Computed values

F-covered monoclinic ZrO2(-111), 18.0 F atoms/nm², ligand transfer F* + Si(CH3)3(NMe2) → NMe2* + SiF(CH3)3, which hands NMe2 to a top Zr atom (originally bonded to 5 F and 3 O), simulation cell with a 1.33 nm² cross-section parallel to the surface | rev-vdW-DF2//r2SCAN+rVV10 (remark: not checked against measurements; the starting site has a lower form; the surface is metastable, as it has a lower form) | energy of adsorption before the reaction step (negative if bound) -0.51 eV | E_rxn, isolated reactants to isolated products -0.02 eV | reaction energy with products still adsorbed, relative to the separated reactants -0.33 eV | desorption energy of the volatile product 0.31 eV | overall reaction energy for the lowest-energy surface structure found, separated reactants to separated products -0.15 eV
TiB2 (space group P6/mmm), F migration by the interstitial mechanism, at the highest saddle for diffusion in three dimensions, F next to 2 B | r²SCAN | energy ħω of the lower of the two F modes transverse to the diffusion path (frozen lattice) 54 meV | energy ħω of the higher of the two F modes transverse to the diffusion path (frozen lattice) 98 meV
amorphous In-Ga-Zn oxide (In:Ga:Zn = 2:1:2), In atom (bonded to 5 O; 3.23 Å from the defect) at interstitial H (charge -1; as H on metal; nearest metals Zn at 1.7 Å, Zn at 1.7 Å, In at 3.2 Å, In at 3.2 Å and Zn at 3.5 Å) | r²SCAN (remark: such values missed their lab check, which had only other elements; a learned potential made the glass; usually not the lowest form at this charge) | ¹¹⁵In NMR quadrupolar coupling parameter C_Q -210 MHz | electric field gradient asymmetry parameter 0.29
V_O–H pair near the orthorhombic Hf0.5Zr0.5O2(100)/amorphous SiO2 heterointerface, in o-Hf0.5Zr0.5O2, 3.0 Å away from interface 1 | HISS (remark: one site in one model; the passivant doesn't stay bonded at the defect; a nearby site is lower; a lower state of another sort isn't counted; its depth differs with its charge; the same calculation in HSE06 missed its lab check) | (+3/+1) charge transition level above the VBM of orthorhombic Hf0.5Zr0.5O2 3.54 eV
reaction 1/2 [NiCl2]2(g) + chd(g) → Ni(s) + C6H6(g) + 2 HCl(g), chd: 1,3-cyclohexadiene | r2SCAN+rVV10//rev-vdW-DF2 (remark: this method missed its lab check, putting depositions too far uphill) | electronic energy change of the reaction, ΔE -0.65 eV | free energy of reaction, ΔG_r, at 200 °C and a partial pressure of 1 bar for each gas -1.56 eV | free energy of reaction, ΔG_r, at 300 °C and a partial pressure of 1 bar for each gas -1.71 eV | free energy of reaction, ΔG_r, at 400 °C and a partial pressure of 1 bar for each gas -1.86 eV
an O vacancy with added H near the interface of monoclinic HfO2(001) on amorphous SiO2, 1.5 Å into the monoclinic HfO2 from interface 1 | TASK (remark: one site in one model; the defect moves or rebonds away from this site; includes a wider rearrangement of the stack; the same calculation in HSE06 missed its lab check) | +1/-1 transition energy with respect to the valence-band top of monoclinic HfO2 4.08 eV
non-crystalline Ga2O3, one Kr atom, at one cell's bottleneck, in a ring of 6 Ga and 6 O atoms, centred 1.23 Å from the nearest atom of the undisturbed glass, closest contact Kr to O 2.53 Å | rev-vdW-DF2 on r2SCAN+rVV10 geometries (remark: not checked against measurements; a learned potential made the glass; bonds of the glass change; a lower path may be missing) | energy barrier for permeation from the gas phase to the highest saddle point on the most favourable path through the glass 5.70 eV | E_a for diffusion (highest transition state on the easiest route through the glass vs. the most stable site) 3.99 eV
N diffusion into the Co/Si-terminated CoSi(100) surface, 1.3 × 10¹⁴ N atoms/cm², migration from the most favorable site no deeper than 2.15 Å to the most favorable one 2.15–4.3 Å deep | rev-vdW-DF2 (remark: not checked against measurements; a lower route may have been missed) | E_a (overall, without ZPE) 1.69 eV | change in the energy barrier on including zero-point energy -0.03 eV | prefactor of the rate constant at 300 °C 9.5e+12 s⁻¹
wurtzite GaN (space group P63mc), O on N's site next to interstitial H, net spin 1 μB at charge +1 and 0 μB at charge 0, in a metastable form at charge +1 | DD-r2SCAN (remark: one charge is never the lowest (negative U); the pair isn't bound at some charges; from an extrapolated curve; such barriers missed their lab check, and real ones can be far lower) | classical hole capture barrier at charge 0 from the configuration coordinate diagram 0.07 eV
amorphous oxide of In and Zn in the atomic ratio 5:1, In atom (with a share of the trapped electrons; neighbours O at 2.13, 2.14 and 2.15 Å; nearest metal Zn at 2.65 Å; 4.02 Å from the defect) at interstitial H (charge -1; as a hydroxyl; nearest metals In at 2.5 Å, In at 2.6 Å, In at 2.6 Å, In at 2.8 Å and In at 2.9 Å) | r²SCAN (remark: a learned potential made the glass; it may ionize in a larger cell; metals trap two of the electrons, and in HSE06 such forms are almost never as stable as charge +1) | change in s-orbital occupation in the atomic sphere relative to the same atom in the defect-free structure 0.18
gaseous FeBr(CO)2, name: bromodicarbonyliron | G0W0@ωB97X-D3(BJ)//ωB97X-D3(BJ) (remark: not checked against measurements; a ground state's spin is unsure) | binding energy of occupied level 7, counted from the highest, with levels of like energy grouped 10.5 eV | binding energy of occupied level 8, counted from the highest, with levels of like energy grouped 10.7 eV | binding energy of occupied level 9, counted from the highest, with levels of like energy grouped 10.9 eV | binding energy of occupied level 10, counted from the highest, with levels of like energy grouped 11.1 eV | binding energy of occupied level 11, counted from the highest, with levels of like energy grouped 11.6 eV | binding energy of occupied level 12, counted from the highest, with levels of like energy grouped 11.7 eV
t-HfO2 (112) slab in vacuum (P42/nmc, 8 cation layers), Miller indices referred to a 3.6 × 3.6 × 5.2 Å cell, 3 HCl adsorbed per 36 Å² surface cell on each side | r2SCAN+rVV10 (remark: not checked against measurements; it may have no barrier to the lower form; sensitive to the arrangement of H; only metastable) | distance between cation planes 7 and 8, counting from the side with the higher vacuum potential 1.833 Å
(2×2) reconstruction of clean GaAs(111)B, reaction CBr4(g) → CBr3* + Br* (dissociative adsorption) at two atoms of one trimer (bare As and bare As), cell cross-section 1.66 nm² parallel to the surface | transition-state theory on rev-vdW-DF2//r2SCAN+rVV10 (remark: r2SCAN+rVV10 missed its lab check on barriers; a structure isn't fully relaxed; the path was followed in a higher electronic state) | log10 r (r in s⁻¹ per free site), from the gas phase at 1 Torr and 400 °C -3.7 | log10 r (r in s⁻¹ per free site), from the gas phase at 1 Torr and 550 °C -2.6 | log10 r (r in s⁻¹ per free site), from the gas phase at 1 Torr and 700 °C -1.8 | log10 k (s⁻¹) for barrier crossing from the adsorbed state, 400 °C 4.3 | log10 k (s⁻¹) for barrier crossing from the adsorbed state, 550 °C 5.9 | log10 k (s⁻¹) for barrier crossing from the adsorbed state, 700 °C 7.1
hexagonal La2O3, Bi_La defect, spin magnetic moments of 1 and 0 μB in charge states +1 and 0, respectively | DD-r2SCAN (remark: one charge is never the lowest (negative U); the host itself traps this carrier about as well) | ε(+1/0) − E_v 1.30 eV | E_c − ε(+1/0) 4.73 eV
polar Pca2_1 Hf0.5Zr0.5O2(001) slab between the O faces of two RuO2(100) electrodes shorted together, 8 cation planes thick, ordered alloy, rutile RuO2 strained to fit the film, abrupt single-domain model, polarization counted from cubic fluorite, with 1/2 H added for each outermost cation at its top interface | PBEsol with a finer k-mesh on r2SCAN+rVV10 geometries (remark: not checked against measurements; an electrode reconstructed; an energy is sensitive to spin) | energy difference between polarization states (up minus down) 0.32 J/m^2
α-quartz SiO2, Sn_Si–F_i, minimum-energy configuration at every charge state | HSE06 (remark: not checked against measurements) | ε(0/−1) − E_v 1.60 eV | pressure coefficient of ε(0/-1) − E_V 46 meV/GPa | d[E_C − ε(0/-1)]/dP 59 meV/GPa
InP, O_P–v_In, charge -1, spin 1/2, about Cs symmetry, nucleus: In with 4 P at 2.54 to 2.58 Å, 2.55 Å from the atom with the most spin, mean of 2 alike | HSE06 (remark: the isotropic part lacks core polarization) | Fermi contact hyperfine parameter a of ¹¹⁵In -97.5 MHz | ¹¹⁵In anisotropic HF coupling A_aniso (A∥ = A_iso + 2A_aniso) 2.78 MHz
ScAl (space group Pm-3m, No. 221), W diffusion by exchange with a vacancy, starting from W_Sc + V_Sc, lowest-energy pair with W moved to the Al site | r²SCAN | Bader atomic charge of tungsten in the transition-state configuration -2.83 e | magnetic moment of W at the transition state 0 μB | V_rel (saddle point) -14.8 Å³ | shortest W–Al separation in the transition-state geometry 2.62 Å | shortest W–Sc separation in the transition-state geometry 2.88 Å
pristine molybdenum (110) substrate, Co atom (in C5H5Co; bonded to 5 C, and to 4 Mo of the surface) of the adsorbed product of the step CoCp2 → Co(C5H5)* + C5H5*, adsorbed at a surface density of 0.89 × 10¹⁴ per cm² | r2SCAN on r2SCAN+rVV10 geometries (remark: the product may have lower forms) | Bader charge on Co in the ground state -0.15 e | Co Bader charge (core-hole state, incl. hole charge) -0.14 e | extra electrons in the adsorbate's Bader volumes with the core hole relative to the ground state (overestimate of charge transfer) 0.96
cyclo[CCHCHCHCHCH] adsorbed on Si-terminated Mo3Si(110) precovered with 17.7 Si per nm², 1.35 nm² of surface per periodic cell | rev-vdW-DF2 (remark: the surface itself rearranges; the search may have missed a lower arrangement of the layer) | net Bader charge of the adsorbate -0.66 e | ΔWF on adsorption -0.45 eV | top harmonic vibrational frequency of the adsorbed species 3099 cm-1
a Ge dangling bond (backed by three Ge) near the interface of Al2O3 on Ge(001), 0.7 Å into the Ge from interface 1, the upper (001) face of Ge against Al2O3, total charge 0, reaction: Ge-H → H in one of that atom's back bonds | HSE06 (remark: one path at one site in one model; a route with other bond changes is lower; not checked against measurements) | forward energy barrier 1.09 eV | reverse barrier 0.53 eV
amorphous oxide of In and Ga in the atomic ratio 3:1, O atom (bonded to 3 In; to 3 In and 1 Ga without the defect; 3.20 Å from the defect) at an O vacancy (charge +2; the missing O was bonded to 2 In and 2 Ga; nearest metals Ga at 2.2 Å, Ga at 2.3 Å, In at 2.3 Å, In at 2.4 Å and Ga at 3.6 Å) | r²SCAN (remark: not checked against measurements; a learned potential made the glass; without the cell's charged background, about 0.2 eV higher per unit of positive charge; with the core hole its sign may differ) | O 1s binding energy shift in the initial-state approximation, relative to the O mean in the pristine film -0.22 eV | initial-state O 1s core-level binding energy shift relative to the same atom in the defect-free structure 0.13 eV
protonolysis reaction Sn(OH)2Cl2(g) + H2O(g) → Sn(OH)3Cl(g) + HCl(g) | transition-state theory with Eckart tunneling on r2SCAN-D4//ωB97X-D3(BJ) (remark: the same calculation in ωB97M-V missed its lab check on rates) | log₁₀ of the second-order rate constant (cm³ molecule⁻¹ s⁻¹) in the infinite-pressure limit at 100 °C -18.0 | log₁₀ of the second-order rate constant (cm³ molecule⁻¹ s⁻¹) in the infinite-pressure limit at 200 °C -17.1 | log₁₀ of the second-order rate constant (cm³ molecule⁻¹ s⁻¹) in the infinite-pressure limit at 300 °C -16.6 | log₁₀ of the second-order rate constant (cm³ molecule⁻¹ s⁻¹) in the infinite-pressure limit at 400 °C -16.1
TiSi2 (space group Fddd, No. 70), random distribution of Pt on the Ti sublattice, 2.9 defects per 100 lattice sites, i.e. 9% of the Ti sublattice | r2SCAN on PBEsol geometries | approximate Ti share of the projected DOS at the Fermi level 76 % | approximate Si share of the projected DOS at the Fermi level 19 % | approximate Pt share of the projected DOS at the Fermi level 6 %